Computed values

| Formula | System | Theory | Remark | Nitrogen 1s ionisation energy referred to the adsorbate-free surface's vacuum level after calibration against a single measured line [eV] |
|---|---|---|---|---|
| am-SiO₂ with a surface OH concentration of 4.1 per nm² | N atom (in C4H12N2Sn; bonded to 2 C and Sn) of the adsorbed product of the step O-H* + O-Sn(NMe2)3* → (O)2Sn(NMe2)2* + HNMe2 (earlier: Sn(NMe2)4 binds at O-H and loses NMe2 as HNMe2), coverage 0.69 per nm² | r2SCAN ΔSCF on r2SCAN+rVV10 geometries | its lab check passed, but had no case like this; one small patch, and a learned potential made the glass; the surface is metastable, as it has a lower form; the product may have lower forms | 404.31 |